Computed values

The (111) surface of Cu7Al (space group Fm-3m, No. 225) (sites: 1) was studied in RPA, on RPBE's structures, where its sulfur adsorption energy in the random phase approximation equals -1.40 eV.

Within RPA, on RPBE's structures, the (010) surface of Fe2Ir (space group Cmcm, No. 63) (sites: 1) is found to have a sulfur adsorption energy in the random phase approximation of -1.62 eV.

Within RPA, on RPBE's structures, the (111) surface of CeRh3 (space group Pm-3m, No. 221) (sites: 1) is found to have a sulfur adsorption energy in the random phase approximation of -3.00 eV.

Within RPA, on RPBE's structures, the (101) surface of SrNi2As2 (space group I4/mmm, No. 139) (sites: 1) is found to have a sulfur adsorption energy in the random phase approximation of -1.05 eV.